Within DFT (PBE), K2LiOs2O6 (R-3, No. 148) is found to have a maximum site-projected spin moment of 0.373 Bohr magnetons.